Simulation summary

When C₄H₈Cl₃MnN (#36) is calculated with r²SCAN+rVV10, the N 2p orbital occupancy per atom is 3.5, the normalized first moment of the occupied N 2p projected density of states about the VBM is -7.95 eV, the H 1s orbital occupancy per atom is 0.6, the normalized first moment of the occupied H 1s projected density of states about the VBM is -6.61 eV, the Mn 3d orbital occupancy per atom is 5.2 and the normalized first moment of the occupied Mn 3d projected density of states about the VBM is -2.05 eV. We ran r2SCAN on Co₂ZrB₂ (#139) and found that its Zr 4d orbital occupancy per atom is 2.9, its Zr 4d-band center vs. EF (occupied states) is -3.22 eV, its Co 3d orbital occupancy per atom is 7.8, its Co 3d-band center vs. EF (occupied states) is -2.27 eV, its B 2p orbital occupancy per atom is 2.7 and its B 2p-band center vs. EF (occupied states) is -3.79 eV. When AuTi₄C₂Sb (#187) is calculated with r2SCAN, the Ti 3d orbital occupancy per atom is 2.8, the Ti 3d-band center vs. EF (occupied states) is -2.55 eV, the Au 5d orbital occupancy per atom is 9.6, the Au 5d-band center vs. EF (occupied states) is -4.68 eV, the C 2p orbital occupancy per atom is 3.4 and the C 2p-band center vs. EF (occupied states) is -3.59 eV. We ran r2SCAN on Hf3Ga2Al4 (C2/m) and found that its Al 3p orbital occupancy per atom is 2.1 and its Al 3p-band center vs. EF (occupied states) is -3.54 eV. When MgSi23 (Pm-3n) is calculated with r2SCAN, the Si 3p orbital occupancy per atom is 2.8 and the Si 3p-band center vs. EF (occupied states) is -4.14 eV. We ran r2SCAN on TiSc₂O₅ (#36) and found that its Sc 3d orbital occupancy per atom is 1.2, its normalized first moment of the occupied Sc 3d projected density of states about the VBM is -2.29 eV, its Ti 3d orbital occupancy per atom is 1.9, its normalized first moment of the occupied Ti 3d projected density of states about the VBM is -2.78 eV, its O 2p orbital occupancy per atom is 4.9 and its normalized first moment of the occupied O 2p projected density of states about the VBM is -1.86 eV. When Fe₁₂Zr₂P₇ (#174) is calculated with r2SCAN, the Zr 4d orbital occupancy per atom is 3.2, the Zr 4d-band center vs. EF (occupied states) is -2.97 eV, the Fe 3d orbital occupancy per atom is 6.9, the Fe 3d-band center vs. EF (occupied states) is -2.25 eV, the P 3p orbital occupancy per atom is 3.7 and the P 3p-band center vs. EF (occupied states) is -5.37 eV. We ran r2SCAN on La2Ir3Al (R-3m) and found that its La 5d orbital occupancy per atom is 2.3, its La 5d-band center vs. EF (occupied states) is -3.01 eV, its La 4f orbital occupancy per atom is 0.3, its La 4f-band center vs. EF (occupied states) is -2.13 eV, its Ir 5d orbital occupancy per atom is 8.0 and its Ir 5d-band center vs. EF (occupied states) is -2.63 eV. When BiTl₄Br₇ (#12) is calculated with r²SCAN+rVV10, the Tl 6s orbital occupancy per atom is 1.9, the normalized first moment of the occupied Tl 6s projected density of states about the VBM is -3.64 eV, the Tl 6p orbital occupancy per atom is 0.8, the Bi 6s orbital occupancy per atom is 2.0, the normalized first moment of the occupied Bi 6s projected density of states about the VBM is -9.89 eV and the Bi 6p orbital occupancy per atom is 2.0. We ran r²SCAN+rVV10 on C₄H₄CuIN₂S (#2) and found that its Cu 3d orbital occupancy per atom is 9.8, its normalized first moment of the occupied Cu 3d projected density of states about the VBM is -1.44 eV, its C 2p orbital occupancy per atom is 2.3, its normalized first moment of the occupied C 2p projected density of states about the VBM is -6.94 eV, its N 2p orbital occupancy per atom is 3.1 and its normalized first moment of the occupied N 2p projected density of states about the VBM is -6.93 eV. We ran r²SCAN+U on CuAg₂BrCl₃ (#166) and found that its Ag 4d orbital occupancy per atom is 9.8, its Ag 4d-band center vs. EF (occupied states) is -2.44 eV, its Cu 3d orbital occupancy per atom is 9.7, its Cu 3d-band center vs. EF (occupied states) is -2.09 eV, its Br 4p orbital occupancy per atom is 5.4 and its Br 4p-band center vs. EF (occupied states) is -2.74 eV. We ran r2SCAN on AlAg₂Li₂ (#12) and found that its Ag 4d orbital occupancy per atom is 9.8, its Ag 4d-band center vs. EF (occupied states) is -5.24 eV, its Al 3p orbital occupancy per atom is 2.9 and its Al 3p-band center vs. EF (occupied states) is -2.46 eV. When Ga₂Ni₈Si (#12) is calculated with r2SCAN, the Ni 3d orbital occupancy per atom is 8.9, the Ni 3d-band center vs. EF (occupied states) is -1.98 eV, the Ga 4s orbital occupancy per atom is 1.2, the Ga 4s-band center vs. EF (occupied states) is -7.77 eV, the Ga 4p orbital occupancy per atom is 2.6 and the Ga 4p-band center vs. EF (occupied states) is -4.45 eV. We ran r²SCAN+U on PuFr₂Br₆ (#225) and found that its Pu 6d orbital occupancy per atom is 2.4, its Pu 5f orbital occupancy per atom is 4.9, its normalized first moment of the occupied Pu 5f projected density of states about the VBM is -1.64 eV, its Br 4p orbital occupancy per atom is 5.4 and its normalized first moment of the occupied Br 4p projected density of states about the VBM is -1.16 eV. We ran r²SCAN+rVV10 on Y₄SiTe₂Se (#10) and found that its Te 5p orbital occupancy per atom is 4.6, its Te 5p-band center vs. EF (occupied states) is -4.07 eV, its Se 4p orbital occupancy per atom is 4.6 and its Se 4p-band center vs. EF (occupied states) is -4.99 eV. We ran r²SCAN+rVV10 on C₇H₄O₂ClF (#2) and found that its Cl 3p orbital occupancy per atom is 5.0, its normalized first moment of the occupied Cl 3p projected density of states about the VBM is -2.61 eV, its F 2p orbital occupancy per atom is 5.3 and its normalized first moment of the occupied F 2p projected density of states about the VBM is -5.64 eV.